crystal	system	theory	remark	computed band centre of the Ge s gap band above the VBM [eV]	computed Ge-s impurity band bottom relative to E<sub>V</sub> [eV]	computed top of the Ge s level in the gap above the valence band edge [eV]	percentage occupation of the Ge s level in the gap [%]	share on Ge of the Ge s level in the gap [%]
Ge-doped MgZnO<sub>2</sub> (Pmc2₁), 6.25% Ge_Mg, 1.3×10²¹ cm⁻³	non-SOC calculation, ordered alloy host at its undoped r2SCAN lattice constants, periodic neutral impurity array	HSE06 on r2SCAN geometries	not checked against measurements; the valence band edge is ill-defined	1.87	1.85	1.90	100	34